{"compound": "SiO₂(101) (α-cristobalite, OSiMe3: 2.4 nm⁻², OH: 2.4 nm⁻²)", "system": "surface C atom (bonded to 3 H, and to N of the adsorbate; 0.4 Å below the adsorbate-free surface's top heavy atom) beside reacted N2O (turned into CH3N2O (with CH3 from the slab, on Si)), at a coverage of 0.61/nm²", "method": "r2SCAN on r2SCAN+rVV10 geometries", "remark": "one of several forms of this termination; other products may be lower", "ground-state QTAIM charge of C [e]": 0.28, "net Bader charge of the core-ionized carbon atom, core-hole charge included [e]": -0.78}